Computed values

Compound & Space group & System & Theory & Remark & Result \\
\hline
atomic N adsorbed on bare NiSi(010), in the setting Pnma, whose b is the shortest axis & - & adsorbate surface density 0.89 × 10¹⁸ m⁻² & r2SCAN+rVV10 & the thin slab distorts; the surface is metastable, as it has a lower form & net charge of the adsorbed species by Bader partitioning -2.00 e; change in surface work function due to the adsorbate 0.13 eV; absolute Hirshfeld spin moment of the adsorbate 0.00 μ_B \\
amorphous oxide of In and Zn in the atomic ratio 1:3 & - & Zn atom (bonded to 4 O; 2.79 Å from the defect) at interstitial H (charge -1; as H on metal; nearest metals Zn at 1.6 Å, Zn at 1.7 Å, Zn at 2.6 Å, Zn at 2.6 Å and Zn at 2.8 Å) & HSE06 on r2SCAN geometries & such values missed their lab check; a learned potential made the glass; usually not the lowest form at this charge; includes a lasting rearrangement of the glass & ⁶⁷Zn NMR quadrupolar coupling parameter C_Q 19.4 MHz \\
SiClOC(CH3)(CHC(CH3)(O))(ads) → acac(ads) + SiCl(ads) on CoSi2(110) (Co/Si-terminated) & - & acac: acetylacetonate & r2SCAN+rVV10//rev-vdW-DF2 & not checked against measurements & reaction energy for separately adsorbed reactants and products -0.41 eV \\
clean Si(001)-2×1, strained by +1.5% in its plane & - & reaction Ga (second layer) + Si (top layer) → Ga (top layer) + Si (second layer) (direct exchange between the top two layers; the two bonded atoms swap places directly, with no adatom or vacancy to help), 2.44 nm² cell & rev-vdW-DF2//r2SCAN+rVV10 & not checked against measurements; a bare dimer is flat rather than buckled in some state; on this stretched face a flat dimer may be lower & barrier height 1.25 eV; activation energy of the reverse reaction 1.65 eV \\
a-InGaZnO4 & - & Ga atom (bonded to 4 O; 3.15 Å from the defect) at an O vacancy (charge 0; the missing O was bonded to 2 Ga and 1 Zn; nearest metals Ga at 2.3 Å, Zn at 2.7 Å, Ga at 3.1 Å, Ga at 3.2 Å and Zn at 3.5 Å) & r2SCAN & such values missed their lab check; a learned potential made the glass; includes a lasting rearrangement of the glass; the sign means little, as η is near 1 & C_Q (e²qQ/h) of ⁷¹Ga -12.3 MHz; quadrupolar asymmetry parameter η_Q 0.93 \\
L12 NbZn3 & Pm-3m & - & optB88-vdW//rev-vdW-DF2 & not checked against measurements & heat of formation -0.16 eV/atom \\
Er-doped monoclinic HfO2 (P21/c) with Er on 18.8% of cation sites and charge-compensating vacancies on 4.69% of O sites & - & zero stress, one Hf26Er6O61 special quasirandom structure (SQS) & r2SCAN+rVV10 & not checked against measurements & shortest lattice parameter of the pseudocubic cell 5.164 Å; middle pseudocubic lattice parameter 5.195 Å; longest cell edge in the pseudocubic setting 5.306 Å \\
fluorinated β-Ga2O3 (010) surface with an F coverage of 11.6 nm⁻² & - & ligand transfer F* + SiCl4 → Cl* + SiFCl3, which hands Cl to a top Ga atom (originally bonded to 3 F and 2 O; already with 1 Cl in place of as many F), 1.37 nm² slab cell & RPBE//r2SCAN+rVV10 & r2SCAN+rVV10 missed its lab check on barriers; a lower path may exist; the surface is metastable, as it has a lower form & forward activation barrier starting from the adsorbed reactant 1.11 eV; energy of the TS referenced to the separated reactants 1.77 eV; energy barrier of the back reaction from the adsorbed products 1.61 eV; highest overall barrier between any state and a later state, with the desorption step counted 1.77 eV \\
Si0.5Ge0.5(100)(2×1) surface with one hydrogen atom bonded to each end of every dimer & - & surface Si atom (bonded to Si and 2 Ge, and to O of the adsorbate; level with the adsorbate-free surface's top heavy atom) beside reacted acetylacetone (enol) (turned into C5H9O2 (with H from the slab, on Si)), adsorbed at a surface density of 0.82 × 10¹⁴ per cm² & r2SCAN+rVV10 & one random arrangement of the alloy; other products may be lower & silicon–silicon bond length 2.37 Å; min. Si-Ge bond distance 2.40 Å; maximum Si–Ge bond length 2.44 Å; Si–O bond length to the adsorbate 1.66 Å \\
half-monolayer (2×1) phase of O in triply coordinated sites on Mo(110) & - & C atom (bonded to 3 H and Hf) of intact adsorbed HfCp2Me2, adsorbed at a surface density of 0.89 × 10¹⁴ per cm² & r2SCAN ΔSCF on r2SCAN+rVV10 geometries & not checked against measurements; at best metastable, as a reacted form is lower & initial-state part of the C 1s shift (relative to C bonded to 3 H and Hf in gaseous HfCp2Me2, after adding the adsorbate-free surface's work function) 1.82 eV \\
amorphous oxide of In and Zn in the atomic ratio 1:2 & - & Zn atom (bonded to 4 O; 3.14 Å from the defect) at interstitial H (charge -1; as a hydroxyl; nearest metals Zn at 2.5 Å, Zn at 2.5 Å, Zn at 2.7 Å, In at 2.9 Å and Zn at 3.1 Å) & r2SCAN & not checked against measurements; a learned potential made the glass; it may ionize in a larger cell; metals trap two of the electrons, and in HSE06 such forms are almost never as stable as charge +1; includes a lasting rearrangement of the glass; without the cell's charged background, about 0.2 eV higher per unit of positive charge; with the core hole its sign may differ & initial-state Zn 1s core-level binding energy shift relative to the Zn average in the defect-free film 0.07 eV; Zn 1s BE shift (initial state only, same atom, defective minus pristine) -0.08 eV \\
the reaction CH3C* → CH2C* + H* on N-terminated ε-TaN(10-11) & - & - & harmonic transition-state theory on r2SCAN+rVV10//rev-vdW-DF2 & the same calculation in rev-vdW-DF2 missed its lab check on barriers; the barrier may be too low, as DFT didn't follow the whole path; the saddle is mainly another motion than the bond's breaking & log₁₀ of the forward rate constant k_f (s⁻¹) at 200 °C 4.1; log₁₀ of the forward rate constant k_f (s⁻¹) at 300 °C 5.6; log₁₀ of the forward rate constant k_f (s⁻¹) at 400 °C 6.6; log10 k_b (s⁻¹ per site, unit coverages) at 300 °C 2.1 \\